DFT results

[r2SCAN+rVV10] a free-standing (111) film of 5 cation layers cut from polar orthorhombic (Pca21) Hf0.5Zr0.5O2, polar axis c, Hf and Zr in alternate planes, in-plane lattice relaxed, with areas as cut, with 1 × (OH⁻ added on the positive face and H⁺ added on the negative face) per 45 Å² cell (remark: not checked against measurements): mean M–(μ_2-O) bond distance on the face with negative bound charge = 1.98 Å, average net Bader charge of O with 2 cation neighbors at the P− surface = -1.26 e, mean M–(μ_3-O) bond distance on the face with negative bound charge = 2.14 Å, average net Bader charge of O with 3 cation neighbors at the P− surface = -1.33 e, mean M–(μ_4-O) bond distance on the face with negative bound charge = 2.17 Å, average net Bader charge of O with 4 cation neighbors at the P− surface = -1.33 e
[r2SCAN+rVV10] free-standing θ-Al2O3(010) slab (C2/m) with 5 cation layers, indices in the a, b, c = 11.8, 2.9, 5.6 Å setting, adsorbate-free (remark: not checked against measurements; it may have no barrier to the lower form; only metastable): ⟨dM–O⟩ for μ_2-O at the lower-E_vac surface = 1.71 Å, avg. O Bader charge (bound to 2 cations, lower-E_vac face) = -1.62 e, ⟨dM–O⟩ for μ_3-O at the lower-E_vac surface = 1.84 Å, avg. O Bader charge (bound to 3 cations, lower-E_vac face) = -1.66 e, ⟨dM–O⟩ for μ_4-O at the lower-E_vac surface = 1.91 Å, avg. O Bader charge (bound to 4 cations, lower-E_vac face) = -1.69 e
[r2SCAN+rVV10] freestanding (111) membrane of 5 cation layers taken from the rhombohedral R3 polymorph of HfO2, indexed on a 5.1 × 5.1 × 5.1 Å cell, at +1.5% biaxial strain, bare, faces named by its polarization as cut (remark: not checked against measurements; the film left that phase as it relaxed, and what it became depends on the search): mean d(M–O_2c) at the P⁺ surface = 2.01 Å, avg. Bader charge of O (CN = 2, +P surface) = -1.28 e, mean d(M–O_3c) at the P⁺ surface = 2.17 Å, avg. Bader charge of O (CN = 3, +P surface) = -1.34 e, mean d(M–O_4c) at the P⁺ surface = 2.17 Å, avg. Bader charge of O (CN = 4, +P surface) = -1.34 e
[r2SCAN+rVV10] unsupported (001) thin film of β-phase (C2/m) Ga2O3 with a thickness of 6 cation layers, indices in the a, b, c = 12.2, 3.0, 5.8 Å setting, adsorbate-free (remark: not checked against measurements): mean d(M–O_2c) at the surface = 1.76 Å, average Bader charge of surface O_2c = -1.22 e, mean d(M–O_3c) at the surface = 1.94 Å, average Bader charge of surface O_3c = -1.25 e, mean d(M–O_4c) at the surface = 2.06 Å, average Bader charge of surface O_4c = -1.30 e
[r2SCAN+rVV10] m-ZrO2 (001) slab in vacuum (P21/c, 6 cation layers), each surface carrying 2 added H2O per 27 Å² (remark: not checked against measurements): mean d(M–O_2c) at the surface = 2.05 Å, average Bader charge of surface O_2c = -1.28 e, mean d(M–O_3c) at the surface = 2.11 Å, average Bader charge of surface O_3c = -1.31 e, average bond length of surface OH bridging 2 metal atoms = 2.20 Å, ⟨q_Bader⟩ of μ_2-OH at the surface = -0.71 e
[r2SCAN+rVV10] (001)-cut slab of alpha-PbO2-type GeO2 (Pbcn) with 4 cationic layers and vacuum on both sides, indices in the a, b, c = 4.3, 5.3, 4.8 Å setting, adsorbate-free (remark: not checked against measurements; it may have no barrier to the lower form; only metastable): mean d(M–O_2c) at the surface = 1.82 Å, average Bader charge of surface O_2c = -1.23 e
[r2SCAN+rVV10] 2-cation-layer brookite TiO2(010) slab in vacuum, indices in the a, b, c = 9.2, 5.4, 5.1 Å setting, adsorbate-free (remark: not checked against measurements; the film left that phase as it relaxed, and what it became depends on the search): mean d(M–O_2c) at the surface = 1.82 Å, average Bader charge of surface O_2c = -1.04 e, mean d(M–O_3c) at the surface = 1.99 Å, average Bader charge of surface O_3c = -1.21 e